We ran r2SCAN meta-GGA on the (101̄4) C1 Hf2 N1 surface (R3̄m) (slab: large) and found that its E_ads of NH₃ (r2SCAN) is -0.85 eV.